Computed values

formula, system, functional, remark, result
Ge dangling bond with two Ge and one O back bonds near the Ge(001)/Al2O3 interface, "0.9 Å into the Ge from interface 1, the upper (001) face of Ge against Al2O3, total charge 0, reaction: Ge-H → bare Ge + H in a nearby bond", r²SCAN, one path at one site in one model; the bonds that change differ from those named; not checked against measurements, "forward activation energy 1.99 eV; reverse reaction barrier 1.43 eV; energy difference between final and initial states, E_f − Ei 0.56 eV"
O vacancy near the interface of SiO2 on polar GaN surfaces, "1.1 Å into the amorphous SiO2 from interface 2, the N face, (000-1), of GaN against SiO2, total charge 0, reaction: Si-Si + a free H atom → Si• + H-Si, or a bridge of H", HSE06, one path at one site in one model; not checked against measurements, "forward activation energy 0.67 eV; reverse reaction barrier 1.74 eV; energy difference between final and initial states, E_f − Ei -1.06 eV"
a regular Si-O bond near the interface of amorphous HfO2 on amorphous SiO2, "1.3 Å into the amorphous SiO2 from interface 1, total charge 0, reaction: among the atoms of Si-O + NH3, a step that breaks Hf-O, Hf-O, Si-O, Si-N and N-H and forms Si-N and O-H", r²SCAN+rVV10, one path at one site in one model; a more direct path may be much lower; may include a change elsewhere in the stack; not checked against measurements, forward activation energy 1.52 eV; reverse reaction barrier 1.02 eV
Si dangling bond back-bonded to three Si atoms near the Al2O3/Si(001) interface, "0.5 Å into the Si from interface 2, the lower (001) face of Si against Al2O3, total charge 0, reaction: Si-F + H2O → Si-OH + HF", HSE06, "one path at one site in one model; an end point may not be fully relaxed; more than one step, with one saddle converged; not checked against measurements", forward activation energy 1.42 eV
"unsaturated bond on a Si atom bonded to three C atoms, close to the interface of SiO2 on the polar faces of 4H-SiC, model 3", "0.6 Å into the 4H-SiC from interface 1, the Si face, (0001), of 4H-SiC against SiO2, total charge 0, reaction: Si• + HF → Si-F + H", RPBE, "one path at one site in one model; the released atom ends up bonded, not free; not checked against measurements", "forward activation energy 1.11 eV; reverse reaction barrier 3.32 eV; energy difference between final and initial states, E_f − Ei -2.22 eV"
Si DB backed by three O atoms near the Si(110)/SiO2 interface, "4.3 Å into the amorphous SiO2 from interface 2, total charge 0, reaction: Si-H + H2O → Si-OH + H2", HISS, one path at one site in one model; may include a change elsewhere in the stack; the reactants have a lower arrangement; not checked against measurements, "forward activation energy 1.02 eV; energy difference between final and initial states, E_f − Ei -1.28 eV"
intact Si-O bond near the HfO2/Si interface on the (001) face, "0.4 Å into the Si from interface 1, the upper (001) face of Si against HfO2, total charge 0, reaction: among the atoms of Si-O + HF, a step that breaks Si-O, Hf-O, O-Hf, O-H, Hf-F, Hf-O, O-Hf, Hf-O and Hf-F and forms Si-F, O-H, O-Hf, O-Hf, Hf-O, Hf-O and O-Hf", HSE06, one path at one site in one model; a more direct path may be much lower; may include a change elsewhere in the stack; not checked against measurements, forward activation energy 2.62 eV; reverse reaction barrier 0.31 eV
O dangling bond on an O with a single Si neighbor near the interface of amorphous SiO2 on single-layer MoS2, "2.4 Å into the amorphous SiO2 from interface 2, total charge 0, reaction: O-H → bare O + H on a nearby anion", r²SCAN+rVV10, one path at one site in one model; not checked against measurements, "forward activation energy 2.43 eV; reverse reaction barrier 0.29 eV; energy difference between final and initial states, E_f − Ei 2.14 eV"